Calculated properties

When WMoGeSi3 [Cm] is calculated with PW91, the density of states within about 0.4 eV of the Fermi energy is 0.160 states/eV per atom.